the palladium indium antimonide Pd$_{2}$InSb (space group P2$_{1}$/c, monoclinic) was studied in DFT-LDA (remark: doubtful: it includes the strain energy of another functional's geometry), where its formation energy from the elements equals -0.49 eV per atom.

HfRuFeGa intermetallic (space group F$\bar{4}$3m, cubic) was studied in DFT (PBEsol), where its formation energy from the elements equals -0.42 eV per atom.

Within HSE06 hybrid DFT, ScMo2In4 (space group I4/mmm) is found to have a formation energy from the elements of 0.04 eV per atom.

ScMoCr4 (space group F-43m) was studied in SevenNet-l3i5 (machine-learned potential), where its formation energy from the elements equals 0.00 eV per atom.

Within HSE06 hybrid DFT, Cs2HOCl (space group P21/m) is found to have a formation energy from the elements of -1.62 eV per atom.

Within HSE06 hybrid DFT, Mo$_{3}$Ru$_{2}$Ni intermetallic (space group P$\bar{6}$m2, hexagonal) (remark: doubtful: it includes the strain energy of another functional's geometry) is found to have a formation energy from the elements of 0.18 eV per atom.

Within DFT-LDA, ordered InP$_{0.4}$Sb$_{0.6}$ (space group Immm, orthorhombic) (remark: doubtful: it includes the strain energy of another functional's geometry) is found to have a formation energy from the elements of 0.02 eV per atom.

Ba$_{3}$Zn$_{2}$Sn$_{2}$Pb$_{2}$ intermetallic (space group Cm, monoclinic) was studied in r2SCAN meta-GGA, where its formation energy from the elements equals -0.62 eV per atom.

the scandium gallium aluminum nitride Sc$_{2}$Ga$_{3}$AlN$_{6}$ (space group Cmmm, orthorhombic) was studied in DFT (PBEsol), where its formation energy from the elements equals -0.92 eV per atom.

Within HSE06 hybrid DFT, Sr2NH (space group Fd-3m) is found to have a formation energy from the elements of -0.63 eV per atom.

ordered In$_{2}$Se$_{0.25}$S$_{0.75}$ (space group Cm, monoclinic) was studied in DFT (PBEsol), where its formation energy from the elements equals -0.31 eV per atom.

the cesium sodium titanium chloride Cs$_{2}$NaTiCl$_{6}$ (space group Fm$\bar{3}$m, cubic) was studied in vdW-DF2 (remark: doubtful: it includes the strain energy of another functional's geometry), where its formation energy from the elements equals -2.15 eV per atom.